Formula; Case; Theory; Remark; Harmonic vibrational frequency [1/cm]
amorphous SiO2 with 4.1 OH per nm²; band of the O-H stretch of hydrogen-bonded OH bonded to Si (one mode per cell) at the reacting site after the step O-H* + (O)2MoCl3* → (O)3MoCl2* + HCl (earlier: MoCl5 binds at O-H and loses Cl as HCl, then the grafted group loses Cl as HCl to another O-H), 1.5 nm² cell; rev-vdW-DF2; "such values missed their lab check in r2SCAN+rVV10; one small patch, and a learned potential made the glass; the product may have lower forms"; 3469